First-principles data

SnHfSi2O8 (space group I-4m2) / LAK / directionally averaged hole effective mass (harmonic mean) 2.240 m_e
W3Ti2Ta3 (space group Immm), +0.8% [001] uniaxial strain / HSE06 / electronic density of states near the Fermi level (within about 0.2 eV) 0.672 states/eV per atom / strain energy 0.700 meV atom⁻¹ / axial stress under uniaxial loading (tensile positive) 1.794 GPa
In2Al5As4Bi3 (space group R3m) / N12 (remark: doubtful: it includes the strain energy of another functional's geometry) / ΔH_f 0.01 eV per atom
delafossite LaCuO2 (space group R-3m), +1.6% biaxial strain in the (10-10) plane / PET-OMat-S (machine-learned potential) / strain energy 5.311 meV atom⁻¹ / mean in-plane stress σ_∥ (positive = tensile) 2.829 GPa
Ag2S3 (space group Fdd2) / GGA-PBEsol / lattice parameter along the a axis 12.06 Å / unit-cell edge length b 16.36 Å / c lattice constant 4.518 Å / theoretical density 4.648 g cm⁻³ / average nearest-neighbor distance 2.223 Å
Pd6TiY (space group Pmm2) / mBEEF (remark: doubtful: it includes the strain energy of another functional's geometry) / ΔH_f -0.73 eV per atom
ZrNbC (space group P-3m1), at 2.5 GPa / r2SCAN+rVV10 / electronic density of states near the Fermi level (within about 0.4 eV) 0.643 states/eV per atom
zirconium germanate (space group Pmmm) / rigid-ion Morse (force field) / compression modulus 270 GPa; vs experiment: ZrGeO4 (I41/a): bulk modulus 238 GPa
SnSi7C2Ge6 (space group R3m), +1.6% biaxial strain in the (0001) plane / r²SCAN / lattice strain Δd/d_0 of the (0001) planes -0.526 %
barium chromate(V) (space group R-3m), (10-10) biaxial strain, ε_∥ = +2.25%, ε_⊥ = 0 / r²SCAN / magnetic moment 0.15 μ_B/atom
ordered Ba0.5Ca0.5Cu4P2 (space group C2/m) / HSE06 / electronic density of states near the Fermi level (within about 0.4 eV) 0.255 states/eV per atom
ordered Mg0.5Cd0.5Y3In2 (space group P4/mmm) / r²SCAN / elastic stiffness coefficient c33 78.26 GPa / elastic stiffness coefficient c44 51.76 GPa / Poisson's ratio ν_H in the Hill approximation 0.276 / isotropic aggregate V_P 4.144 km/s / S-wave velocity of the polycrystalline material 2.304 km/s / Debye temperature from elastic constants 256.3 K
HgCd5S3Te3 (space group Cm), +0.8% biaxial strain parallel to (001) / HSE06 / lattice parameter along the a axis 16.43 Å / unit-cell edge length b 4.449 Å / c lattice constant 10.38 Å / theoretical density 5.646 g cm⁻³ / average nearest-neighbor distance 2.636 Å / shortest center-to-vertex distance in the Hg coordination polyhedron 2.629 Å
Pd12Ta (space group Im-3) / PET-OMat-S (machine-learned potential) / compression modulus 156 GPa
Sn2Nb5V (space group P-4m2) / r²SCAN (remark: doubtful: the cells may differ in a second way, such as a distortion that only some of them made, so their differences needn't come from the stated change) / average nearest-neighbor distance 2.679 Å / shortest center-to-vertex distance in the Sn coordination polyhedron 2.918 Å / maximum distance from Sn to its first-shell neighbors 2.951 Å
Al3Ru4Ti (space group P4/mmm) / r²SCAN / V/N 13.6 Å³/atom